Calculated properties

a-In2O3, O atom (bonded to 4 In; 3.25 Å from the defect) at an O vacancy (charge 0; the missing O was bonded to 3 In; nearest metals In at 1.9 Å, In at 2.4 Å, In at 3.1 Å, In at 3.7 Å and In at 3.8 Å) by DFT (r2SCAN) (remark: such values missed their lab check; a learned potential made the glass; the structure isn't a minimum in HSE06; it may ionize in a larger cell; includes a lasting rearrangement of the glass) → C_Q(¹⁷O) -3.18 MHz, quadrupole asymmetry parameter η 0.79
ligand redistribution SiH2I2(g) + Al(CH3)3(g) → SiHI2CH3(g) + AlH(CH3)2(g) by transition-state theory with Eckart tunneling on PW6B95-D3(BJ)//ωB97X-D3(BJ) (remark: not checked against measurements) → log10 of the bimolecular rate constant in cm³/(molecule·s) at 100 °C (high-pressure limit) -23.5, log10 of the bimolecular rate constant in cm³/(molecule·s) at 200 °C (high-pressure limit) -21.8, log10 of the bimolecular rate constant in cm³/(molecule·s) at 300 °C (high-pressure limit) -20.7, log10 of the bimolecular rate constant in cm³/(molecule·s) at 400 °C (high-pressure limit) -19.9
clean (100) surface of silicon with p(2×2) ordering of buckled dimers, surface Si atom (bonded to 3 Si, and to Si of the adsorbate; 0.3 Å below the adsorbate-free surface's top heavy atom) beside reacted SiHCl3 (split into Cl2HSi (on Si) and Cl (on Si)), adsorbed at a surface density of 0.85 × 10¹⁴ per cm² by HSE06 ΔSCF on r2SCAN+rVV10 geometries (remark: its lab check passed, but had no case like this; other products may be lower) → Si 2p3/2 XPS peak position on a binding-energy scale zeroed at the adsorbate-free surface's vacuum level and calibrated with one measured line 104.54 eV, ΔEB(Si 2p3/2) relative to the substrate line 0.24 eV
α-cristobalite SiO2(101) with 4.9 Q³ silanols/nm², surface O atom (bonded to Si, and to Al of the adsorbate; 0.3 Å below the adsorbate-free surface's top heavy atom) beside the adsorbed product of the step O-AlEt2* + NH3 → O-AlEt(NH2)* + C2H6 (earlier: AlEt3 monomer binds at O-H and loses Et as C2H6), adsorbed at a surface density of 0.61 × 10¹⁴ per cm² by r2SCAN+rVV10 (remark: the product may have lower forms) → r(O-Si) 1.58 angstrom, distance from surface O to the bonded Al atom of the adsorbate 1.73 angstrom
Al3Zr4 [P6/mmm, #191], zirconium antisite on the aluminum site by PBEsol + dilute-defect thermodynamics (remark: not checked against measurements) → low-temperature effective formation energy at exact stoichiometry 1.39 eV
a-InGaZnO4 at a low density of 4.75 g/cm³, O atom (bonded to 2 In and 2 Zn at 1.91 to 2.15 Å), non-defective cell, melt-quench realization 1 by DFT (r2SCAN) (remark: such values missed their lab check; a learned potential made the glass) → C_Q(¹⁷O) 1.18 MHz, quadrupole asymmetry parameter η 0.67
corundum (Al2O3), aluminum vacancy, charge +2, spin 3/2, about C1 symmetry, nucleus: O with 4 Al at 1.88 to 2.04 Å, 5.12 Å from the atom with the most spin by r2SCAN on HSE06 geometries (remark: a lower, rearranged state exists; the state is in doubt) → net spin within the atom's Voronoi cell 0.196 electrons
amorphous 5:1:6 indium-gallium-zinc oxide, Zn atom (bonded to 4 O; 3.42 Å from the defect) at an O vacancy holding one H (charge +1; as H on metal; the missing O was bonded to 2 In and 2 Zn; nearest metals Zn at 2.2 Å, In at 2.2 Å, Zn at 2.6 Å, Zn at 2.6 Å and In at 2.7 Å) by HSE06 on r2SCAN geometries (remark: such values missed their lab check; a learned potential made the glass) → ⁶⁷Zn quadrupolar coupling constant C_Q -13.4 MHz
the reaction MoCp(CO)2(NO)(g) + 3 H2O(g) → Mo(s) + HCN(g) + 6 CO(g) + 5 H2(g) by RPBE//rev-vdW-DF2 (remark: this method missed its lab check, putting depositions too far uphill) → electronic energy of reaction 7.02 eV, free energy change of the reaction at 200 °C, 1 bar of each gas 0.39 eV, free energy change of the reaction at 300 °C, 1 bar of each gas -0.72 eV, free energy change of the reaction at 400 °C, 1 bar of each gas -1.83 eV
Pt2PbO4 [P-1, #2], r2SCAN-optimized geometry with lattice parameters a < b < c by hybrid DFT (HSE06) → ⟨vF⟩ 5.23 ×10⁵ m/s
amorphous 5:1:3 indium-gallium-zinc oxide, Zn atom (bonded to 4 O; 3.93 Å from the defect) at interstitial H (charge -1; as H on metal; nearest metals Zn at 1.7 Å, In at 1.7 Å, Zn at 2.5 Å, In at 3.1 Å and In at 3.3 Å) by HSE06 on r2SCAN geometries (remark: such values missed their lab check; a learned potential made the glass; usually not the lowest form at this charge) → ⁶⁷Zn quadrupolar coupling constant C_Q -25.4 MHz
Σ3 (112)[1-10] symmetric tilt CSL boundary in CsCl-type RuAl with Ru substituted by Si, solute coverage of one atom per 0.87 nm² by RPBE (remark: not checked against measurements) → effect of solute on work of separation, per solute atom, Rice-Wang (positive = cohesion-enhancing, negative = embrittling), ground-state solute site on either fracture surface -2.05 eV
single Cu adatom on Cu(111) with 25% of the surface-layer atoms replaced by Ni by transition-state theory on PBEsol with r2SCAN+rVV10's prefactor (remark: not checked against measurements; the added element's arrangement is assumed) → site-to-site jump frequency per path along the easiest direction at 25 °C 9.8e+08 s⁻¹, site-to-site jump frequency per path along the easiest direction at 100 °C 4.5e+09 s⁻¹, site-to-site jump frequency per path along the easiest direction at 250 °C 2.6e+10 s⁻¹, site-to-site jump frequency per path along the easiest direction at 400 °C 6.7e+10 s⁻¹
atomic Cl adsorbed on bare Cu2O(111), coverage 0.81 per nm² by r2SCAN+rVV10 (remark: a self-trapped state could be lower; the gap nearly closes, so it's sensitive to the cell and method; distant slab atoms move, so it may depend on the cell's size; the surface is metastable, as it has a lower form) → shortest bond from adsorbate Cl to surface Cu 2.08 angstrom
amorphous 4:2:3 indium-gallium-zinc oxide, O atom (bonded to 3 In and 1 Zn; 3.07 Å from the defect) at an O vacancy (charge 0; the missing O was bonded to 4 In; nearest metals In at 2.2 Å, In at 2.2 Å, In at 2.4 Å, In at 2.4 Å and In at 3.1 Å) by LAK on r2SCAN geometries (remark: such values missed their lab check; a learned potential made the glass) → C_Q(¹⁷O) 2.14 MHz
Ta [Im-3m, #229], free-standing 1.52 nm diameter [100] nanowire, 33 atoms per unit cell by PBEsol on rescaled r2SCAN geometries (remark: this method missed its lab check on elements' work functions) → electron work function 4.17 eV
amorphous Si3N4 film surface with NH2 and NH site densities of 4.3 and 4.3 nm⁻², respectively, reaction N-H* + HfCp(NMe2)3 → N-Hf(C5H5)(NMe2)2* + HNMe2 (HfCp(NMe2)3 = (cyclopentadienyl)tris(dimethylamido)hafnium) at a full inhibitor layer of CF3COOH (bound by CF3COOH + NH2* → C2O2F3* + NH3; 3.4 per nm²), less one molecule per cell,, simulation cell cross-section 1.16 nm² by ωB97M-V//r2SCAN+rVV10 (remark: not checked against measurements; an unconfirmed saddle; its edge-sharing tetrahedra may be unusually reactive; one patch of a glass that a learned potential made; the slab has a lower form) → energy of the transition state with respect to the separated reactants 0.22 eV, activation barrier relative to the adsorbed state 1.33 eV, transition-state energy difference between the inhibited and uninhibited surfaces (inhibited − uninhibited, each at its best site) 0.76 eV
aqueous cleavage of the Zn-O bond of Zn(OH)(H2O)2-OGa(OH)2(H2O) (a cluster model of an oxide of In, Ga, Zn or Sn, such as IGZO or ITO) by oxalic acid, plus 3 explicit H2O, etchant conc. 1 M, route beginning with attachment of the incoming group to the metal by ωB97M-V/SMD//B3LYP-D4 (remark: this method missed its lab check; includes the metal's uptake of water; the metal may hold too few waters; forms with a further bridge, which can be much lower, were left out) → Eel(TS4, Zn–O cleavage) − Eel(separated reactants) -124.8 kJ/mol, electronic energy change from the isolated reactants to the product complex -143.7 kJ/mol
the gas-phase dissociative ionization e⁻ + HfCl3(NEt2) → HfCl3⁺ + NEt2 + 2 e⁻ by B2GP-PLYP-D3(BJ)//ωB97X-D3(BJ) (remark: not checked against measurements) → Eth (thermochemical, 0 K) 12.13 eV
bare W(110) surface, dicarbonyl(methylcyclopentadienyl)(nitrosyl)molybdenum adsorbed on a full inhibitor layer of acetic acid (bound by AcOH → C2H3O2* + ½ H2; 7.4 per nm²), simulation cell cross-section 1.48 nm² by transition-state theory on r2SCAN+rVV10 (remark: not checked against measurements; with estimated vibrations) → log10 of the rate constant for non-dissociative desorption in s⁻¹ at 150 °C 12.9
the reaction PF2* → PF* + F* on Si-terminated MnP-type RhSi(011) (axes b < a < c) by rev-vdW-DF2 (remark: not checked against measurements) → energy change of the surface reaction, each species adsorbed on its own -1.08 eV
[Ru(C5H5N)(H2O)5]3+ in water, octahedral, doublet, ligand bound by 1 ring N; ligand, in any protonation state: pyridine by B3LYP-D4/C-PCM with no outer waters → distance from the most positive H to its bonded O atom 0.975 angstrom, ZPE correction 583.9 kJ/mol, coordination number of ruthenium 6
pseudomorphic Ti on TiN(111) with 1 ML O in place of the next N layer by DFT-PBEsol (remark: the same calculation in r2SCAN+rVV10 missed its lab check on wetting; an idealized termination) → energy per atom to add ML 1, referenced to strain-free bulk metal (negative if wetting) 0.45 eV, ΔE per atom for adding monolayer 2 from unstrained bulk metal -0.39 eV, ΔE per atom for adding monolayer 3 from unstrained bulk metal 0.05 eV, change in surface free energy from the first ML at 0 K, with the metal chemical potential set to the bulk metal 0.93 J/m2, Eb per atom at 1 ML vs. free atoms (positive = bound) 5.38 eV
(001) silicon with Al2O3 over an interlayer of SiO2, Si atom (bonded to 4 O at 1.60 to 1.66 Å; 2.4 Å into the amorphous SiO2 from the SiO2/Al2O3 interface nearest the channel's upper face) in a stack by PBEsol ΔSCF on HSE06 geometries (remark: atoms' shifts narrowly missed their lab check; one small model of the interface; the frozen core made Si's shifts 12% too large in test molecules; includes this model's interface dipole) → ΔEB(Si 2p) referenced to the average line position inside the silicon 3.30 eV, initial-state shift ΔEB of the Si 2p level relative to its mean in the interior of the silicon 1.28 eV, electronic relaxation contribution to the Si 2p BE shift from the average over interior atoms of the silicon layer 2.02 eV